Calculated properties

| Crystal | Method | Remark | Migration barrier of the S_Ru–V_Ru complex in the [1-100] direction [eV] | Migration activation energy Em of interstitial(cy) S parallel to [1-100] [eV] | Migration activation energy Em of interstitial(cy) S parallel to [22-4-3] [eV] |
|---|---|---|---|---|---|
| sulfur diffusion along the (11-24)[1-100] symmetric tilt grain boundary in hexagonal close-packed ruthenium | PBEsol | the same calculation in r2SCAN missed its lab check | 2.39 | 2.18 | 2.16 |